BeCd3Se4 (P-43m) | DFT-r2SCAN | volume per atom: 25 A^3/atom
NbIrCo (P63/mmc) | r2SCAN+SOC | volume per atom: 14 A^3/atom